* amorphous In-Ga-Zn oxide (In:Ga:Zn = 2:1:1), Ga atom (bonded to 4 O; 3.58 Å from the defect) at an O vacancy holding one H (charge -1; as H on metal; the missing O was bonded to 1 In, 1 Ga and 1 Zn; nearest metals Ga at 1.5 Å, In at 1.9 Å, Zn at 2.4 Å, Ga at 3.4 Å and Ga at 3.6 Å): r2SCAN (remark: such values missed their lab check; a learned potential made the glass; it may ionize in a larger cell; metals trap two of the electrons, and in HSE06 such forms are almost never as stable as charge +1; the sign means little, as η is near 1) quadrupole coupling C_Q of ⁷¹Ga -8.8 MHz, field-gradient asymmetry η 0.93
* amorphous oxide with a metal composition of In:Ga:Zn = 1:4:1, Ga atom (bonded to 4 O at 1.82 to 1.91 Å), quenched, defect-free, sample ID 8: HSE06 on r²SCAN geometries (remark: such values missed their lab check; a learned potential made the glass) quadrupole coupling C_Q of ⁷¹Ga 16.0 MHz
* amorphous oxide with a metal composition of In:Ga:Zn = 1:3:6, Ga atom (bonded to 4 O; 2.90 Å from the defect) at an O vacancy holding one H (charge -1; as H on metal; the missing O was bonded to 1 In, 1 Ga and 2 Zn; nearest metals Zn at 1.9 Å, Zn at 2.0 Å, Ga at 2.0 Å, In at 2.2 Å and Zn at 2.8 Å): r2SCAN (remark: such values missed their lab check; a learned potential made the glass; it may ionize in a larger cell; metals trap two of the electrons, and in HSE06 such forms are almost never as stable as charge +1) quadrupole coupling C_Q of ⁷¹Ga 12.7 MHz, field-gradient asymmetry η 0.41
* amorphous Ga-Zn oxide (Ga:Zn = 2:1), Ga atom (bonded to 4 O at 1.80 to 1.92 Å), defect-free, quenched sample 8: r2SCAN (remark: such values missed their lab check; a learned potential made the glass) quadrupole coupling C_Q of ⁷¹Ga 29.5 MHz, field-gradient asymmetry η 0.58
* non-crystalline In-Ga oxide of metal composition In:Ga = 1:5, Ga atom (bonded to 4 O; 3.48 Å from the defect) at an O vacancy holding one H (charge +1; as H on metal; the missing O was bonded to 1 In and 2 Ga; nearest metals Ga at 1.6 Å, Ga at 2.0 Å, In at 2.5 Å, Ga at 3.3 Å and Ga at 3.6 Å): LAK on r²SCAN geometries (remark: such values missed their lab check; a learned potential made the glass) quadrupole coupling C_Q of ⁷¹Ga -14.5 MHz
* amorphous oxide with a metal composition of In:Ga:Zn = 1:3:2, Ga atom (bonded to 4 O; 3.48 Å from the defect) at interstitial H (charge -1; as H on metal; nearest metals In at 1.8 Å, In at 2.3 Å, Ga at 2.4 Å, Ga at 2.7 Å and Ga at 3.1 Å): LAK on r²SCAN geometries (remark: such values missed their lab check; a learned potential made the glass; usually not the lowest form at this charge; includes a lasting rearrangement of the glass) quadrupole coupling C_Q of ⁷¹Ga -12.4 MHz
* amorphous oxide with a metal composition of In:Ga:Zn = 3:2:1, Ga atom (with a share of the trapped electrons; neighbours O at 1.89, 1.93 and 1.93 Å; nearest metal Zn at 2.51 Å; 1.71 Å from the defect) at an O vacancy (charge 0; the missing O was bonded to 1 Ga and 3 Zn; nearest metals Zn at 1.6 Å, Ga at 1.7 Å, Zn at 2.3 Å, Zn at 2.5 Å and In at 3.2 Å): HSE06 on r²SCAN geometries (remark: such values missed their lab check; a learned potential made the glass) quadrupole coupling C_Q of ⁷¹Ga -16.4 MHz, field-gradient asymmetry η 0.43
* non-crystalline Ga-Zn oxide of metal composition Ga:Zn = 5:1, Ga atom (with a share of the trapped electrons; neighbours O at 1.86, 1.90 and 1.91 Å; nearest metal Ga at 2.61 Å; 3.68 Å from the defect) at interstitial H (charge -1; as a hydroxyl; nearest metals Ga at 2.4 Å, Ga at 2.6 Å, Zn at 2.7 Å, Ga at 3.0 Å and Ga at 3.2 Å): LAK on r²SCAN geometries (remark: such values missed their lab check; a learned potential made the glass; metals trap two of the electrons; includes a lasting rearrangement of the glass) quadrupole coupling C_Q of ⁷¹Ga -25.5 MHz, field-gradient asymmetry η 0.35
* amorphous In-Ga-Zn oxide (In:Ga:Zn = 2:3:1), Ga atom (bonded to 5 O; 3.62 Å from the defect) at an O vacancy holding one H (charge -1; as H on metal; the missing O was bonded to 1 In, 1 Ga and 1 Zn; nearest metals In at 1.8 Å, Zn at 2.1 Å, Ga at 2.3 Å, In at 3.2 Å and In at 3.3 Å): r2SCAN (remark: such values missed their lab check; a learned potential made the glass; it may ionize in a larger cell; metals trap two of the electrons, and in HSE06 such forms are almost never as stable as charge +1; includes a lasting rearrangement of the glass) quadrupole coupling C_Q of ⁷¹Ga 22.3 MHz, field-gradient asymmetry η 0.78
* Ga<sub>2</sub>O<sub>3</sub> in the amorphous phase, Ga atom (neighbours O at 1.81, 1.87 and 1.90 Å; H at 1.59 Å; nearest metal Ga at 3.12 Å; 1.59 Å from the defect) at an O vacancy holding one H (charge +1; as H on metal; the missing O was bonded to 3 Ga; nearest metals Ga at 2.0 Å, Ga at 2.0 Å, Ga at 2.2 Å, Ga at 3.1 Å and Ga at 3.3 Å): LAK on r²SCAN geometries (remark: such values missed their lab check; a learned potential made the glass) quadrupole coupling C_Q of ⁷¹Ga -16.6 MHz, field-gradient asymmetry η 0.87
* amorphous In-Ga oxide (In:Ga = 1:1), Ga atom (bonded to 5 O at 1.87 to 2.11 Å), defect-free, quenched sample 7: r2SCAN (remark: such values missed their lab check; a learned potential made the glass) quadrupole coupling C_Q of ⁷¹Ga -28.0 MHz, field-gradient asymmetry η 0.46
* non-crystalline In-Ga oxide of metal composition In:Ga = 3:1, Ga atom (bonded to 4 O; 3.98 Å from the defect) at an O vacancy with one H 3.7 Å away (charge -1; as H on metal; the missing O was bonded to 2 In and 1 Ga; the metals nearest to the vacant site are In at 2.0 Å, In at 2.0 Å, In at 3.4 Å, In at 3.4 Å and In at 3.5 Å): LAK on r²SCAN geometries (remark: such values missed their lab check; a learned potential made the glass; metals trap two of the electrons, and in HSE06 such forms are almost never as stable as charge +1) quadrupole coupling C_Q of ⁷¹Ga 14.8 MHz
* amorphous Ga-Zn oxide (Ga:Zn = 1:1), Ga atom (bonded to 5 O; 3.27 Å from the defect) at an O vacancy holding one H (charge +1; as H on metal; the missing O was bonded to 1 Ga and 3 Zn; nearest metals Zn at 2.0 Å, Zn at 2.0 Å, Ga at 2.1 Å, Zn at 2.1 Å and Ga at 3.2 Å): HSE06 on r²SCAN geometries (remark: such values missed their lab check; a learned potential made the glass) quadrupole coupling C_Q of ⁷¹Ga -25.2 MHz
* amorphous oxide with a metal composition of In:Ga:Zn = 3:1:1, Ga atom (bonded to 4 O; 2.95 Å from the defect) at an O vacancy with one H 2.2 Å away (charge -1; as H on metal; the missing O was bonded to 2 In and 1 Zn; the metals nearest to the vacant site are In at 1.6 Å, Zn at 1.7 Å, In at 2.4 Å, Ga at 3.3 Å and In at 3.5 Å): r2SCAN (remark: such values missed their lab check; a learned potential made the glass; it may ionize in a larger cell; metals trap two of the electrons, and in HSE06 such forms are almost never as stable as charge +1) quadrupole coupling C_Q of ⁷¹Ga 25.4 MHz, field-gradient asymmetry η 0.22
* amorphous In-Ga-Zn oxide (In:Ga:Zn = 1:1:2), Ga atom (bonded to 4 O; 3.39 Å from the defect) at interstitial H (charge -1; as H on metal; nearest metals Zn at 1.7 Å, In at 2.0 Å, In at 2.8 Å, Zn at 3.1 Å and Ga at 3.4 Å): LAK on r²SCAN geometries (remark: such values missed their lab check; a learned potential made the glass; usually not the lowest form at this charge; the sign means little, as η is near 1) quadrupole coupling C_Q of ⁷¹Ga 10.4 MHz
* amorphous In-Ga oxide (In:Ga = 1:2), Ga atom (bonded to 5 O; 2.40 Å from the defect) at interstitial H (charge -1; as a hydroxyl; nearest metals Ga at 2.4 Å, Ga at 2.4 Å, Ga at 2.5 Å, In at 2.6 Å and Ga at 3.1 Å): LAK on r²SCAN geometries (remark: such values missed their lab check; a learned potential made the glass; metals trap two of the electrons, and in HSE06 such forms are almost never as stable as charge +1; includes a lasting rearrangement of the glass; the sign means little, as η is near 1) quadrupole coupling C_Q of ⁷¹Ga -17.2 MHz
* amorphous oxide with a metal composition of In:Ga:Zn = 2:1:2, Ga atom (bonded to 4 O and 1 H; to 4 O without the defect; 1.86 Å from the defect) at an O vacancy with one H 2.9 Å away (charge -1; as H on metal; the missing O was bonded to 2 Ga and 1 Zn; the metals nearest to the vacant site are In at 2.1 Å, In at 2.1 Å, Zn at 2.2 Å, Zn at 3.3 Å and Ga at 3.4 Å): r2SCAN (remark: such values missed their lab check; a learned potential made the glass; it may ionize in a larger cell; metals trap two of the electrons, and in HSE06 such forms are almost never as stable as charge +1; includes a lasting rearrangement of the glass) quadrupole coupling C_Q of ⁷¹Ga -20.5 MHz, field-gradient asymmetry η 0.10
* non-crystalline Ga-Zn oxide of metal composition Ga:Zn = 1:2, Ga atom (bonded to 5 O; 3.54 Å from the defect) at an O vacancy (charge +2; the missing O was bonded to 1 Ga and 2 Zn; nearest metals Zn at 1.8 Å, Ga at 1.9 Å, Zn at 2.2 Å, Ga at 3.1 Å and Zn at 3.4 Å): HSE06 on r²SCAN geometries (remark: such values missed their lab check; a learned potential made the glass; includes a lasting rearrangement of the glass; the sign means little, as η is near 1) quadrupole coupling C_Q of ⁷¹Ga 8.7 MHz
* amorphous In-Ga oxide (In:Ga = 2:1), Ga atom (bonded to 4 O; 3.80 Å from the defect) at interstitial H (charge -1; as a hydroxyl; nearest metals In at 2.4 Å, In at 2.5 Å, In at 2.5 Å, In at 2.9 Å and Ga at 3.2 Å): HSE06 on r²SCAN geometries (remark: such values missed their lab check; a learned potential made the glass; it may ionize in a larger cell; metals trap two of the electrons, and in HSE06 such forms are almost never as stable as charge +1; includes a lasting rearrangement of the glass) quadrupole coupling C_Q of ⁷¹Ga 4.3 MHz